Computed values

| Formula | Space group | Case | Functional | Remark | net magnetization [μB per atom] |
|---|---|---|---|---|---|
| UVC2 | Pnma | (100) surface, 8.3 Å film | DFT-PBEsol | - | 0.23 |
| CoNi2Cu2Al5 | P4mm | (110) surface, 8.2 Å film | DFT-HSE06 | - | 0.12 |
| (110) AlTiZr2 surface | Fm-3m | d_slab = 9.5 Å | DFT-HSE06 | - | 0.83 |
| SrMnSb2 | P4/nmm | (101) surface, 12.2 Å film | DFT-HSE06 | not the ground state | 1.09 |
| (100) Cl3KMn surface | P4/mbm | d_slab = 10.3 Å | BLYP | not the ground state | 1.00 |
| FeCo5Ni12 | Cmmm | (010) surface, 10.5 Å film | DFT-PBEsol | - | 1.08 |
| CrHfN4VZr | Pmm2 | - | DFT (LDA) | - | 0.38 |
| orthorhombic CuGeO3 | Pmma | - | DFT (LDA) | not the ground state | 0.00 |
| Mg4NiO5 | C2/m | (100) surface, 4.3 Å film | DFT-r2SCAN | doubtful | 0.11 |
| AlGdPd | - | film with its surfaces parallel to the (10-10) planes, t ≈ 12 Å, outermost Gd atoms replaced with Sc | DFT-r2SCAN | - | 1.64 |
| Fe4Pt2Pd3 | C2/m | (100) surface, 8.0 Å film | DFT-r2SCAN | - | 1.66 |
| (11-20) FeGeTa surface | P63mc | d_slab = 6.1 Å | DFT-HSE06 | - | 0.90 |